DFT results

We ran rev-vdW-DF2 on Si-terminated hexagonal MoSi2(10-11) with adsorbed MoO2 and found that its zero-point energy change on adsorption (ΔZPE) is 0.06 eV, its net QTAIM charge on the adsorbate is -1.82 e, its adsorption-induced work function change at a coverage of one adsorbate per 1.07 nm² is -0.07 eV and its highest adsorbate normal-mode frequency (harmonic approximation) is 625 cm^-1.
We ran rev-vdW-DF2 on AlF adsorbed on the Rh (111) facet and found that its zero-point energy change on adsorption (ΔZPE) is 0.05 eV, its net QTAIM charge on the adsorbate is 1.13 e, its adsorption-induced work function change at a coverage of one adsorbate per 1.01 nm² is 0.44 eV and its highest adsorbate normal-mode frequency (harmonic approximation) is 834 cm^-1.
When ring fragment cyclo[C(C(CH2)(CH3))CHCHC(CH3)CHCH] adsorbed on the Ru(0001) facet is calculated with rev-vdW-DF2, the zero-point energy change on adsorption (ΔZPE) is -0.1 eV, the net QTAIM charge on the adsorbate is -0.59 e, the adsorption-induced work function change at a coverage of one adsorbate per 1.59 nm² is -0.98 eV and the highest adsorbate normal-mode frequency (harmonic approximation) is 3077 cm^-1.
When SiH3OCH(CH3)2(ads) on TiSi2(021) (C49 structure, Si termination, a < c < b) is calculated with rev-vdW-DF2, the zero-point energy change on adsorption (ΔZPE) is 0.03 eV, the net QTAIM charge on the adsorbate is -0.07 e, the adsorption-induced work function change at a coverage of one adsorbate per 1.36 nm² is -0.91 eV and the highest adsorbate normal-mode frequency (harmonic approximation) is 3018 cm^-1.
When Al/Sc-terminated Al3Sc(111) with adsorbed CH3OH is calculated with rev-vdW-DF2, the zero-point energy change on adsorption (ΔZPE) is 0.04 eV, the net QTAIM charge on the adsorbate is -0.05 e, the adsorption-induced work function change at a coverage of one adsorbate per 1.16 nm² is -0.67 eV and the highest adsorbate normal-mode frequency (harmonic approximation) is 3567 cm^-1.
We ran rev-vdW-DF2 on Ni/Si-terminated NiSi(111) with adsorbed CH3NCH2 and found that its zero-point energy change on adsorption (ΔZPE) is 0.08 eV, its net QTAIM charge on the adsorbate is -1.38 e, its adsorption-induced work function change at a coverage of one adsorbate per 1.16 nm² is -0.68 eV and its highest adsorbate normal-mode frequency (harmonic approximation) is 3016 cm^-1.
We ran rev-vdW-DF2 on Zn(C2H5)(acac) adsorbed on Mo(110) (acac: acetylacetonate) (remark: some starts fell apart, so it may be short-lived) and found that its zero-point energy change on adsorption (ΔZPE) is -0.11 eV, its net QTAIM charge on the adsorbate is -1.26 e, its adsorption-induced work function change at a coverage of one adsorbate per 1.75 nm² is -0.51 eV and its highest adsorbate normal-mode frequency (harmonic approximation) is 3072 cm^-1.
We ran rev-vdW-DF2 on Al(CH3)2Cp adsorbed on Al-terminated Al3Ta(110) (remark: some starts fell apart, so it may be short-lived) and found that its zero-point energy change on adsorption (ΔZPE) is 0.01 eV, its net QTAIM charge on the adsorbate is -0.92 e, its adsorption-induced work function change at a coverage of one adsorbate per 1.4 nm² is -0.43 eV and its highest adsorbate normal-mode frequency (harmonic approximation) is 3128 cm^-1.
We ran rev-vdW-DF2 on SiH3OH adsorbed on the W (110) facet (remark: some starts fell apart, so it may be short-lived) and found that its zero-point energy change on adsorption (ΔZPE) is -0.03 eV, its net QTAIM charge on the adsorbate is -0.66 e, its adsorption-induced work function change at a coverage of one adsorbate per 1.14 nm² is -0.27 eV and its highest adsorbate normal-mode frequency (harmonic approximation) is 3721 cm^-1.
We ran rev-vdW-DF2 on Al(C2H5)Cl2 adsorbed on Al-terminated γ-TiAl(110) and found that its zero-point energy change on adsorption (ΔZPE) is 0 eV, its net QTAIM charge on the adsorbate is -1.05 e, its adsorption-induced work function change at a coverage of one adsorbate per 1.37 nm² is 0.37 eV and its highest adsorbate normal-mode frequency (harmonic approximation) is 2998 cm^-1.
When AlH3 adsorbed on the Ir (111) facet is calculated with rev-vdW-DF2 (remark: a bond is so stretched that an adsorbate may be little more than its pieces), the zero-point energy change on adsorption (ΔZPE) is 0.1 eV, the net QTAIM charge on the adsorbate is 1.06 e, the adsorption-induced work function change at a coverage of one adsorbate per 1.03 nm² is -0.25 eV and the highest adsorbate normal-mode frequency (harmonic approximation) is 2000 cm^-1.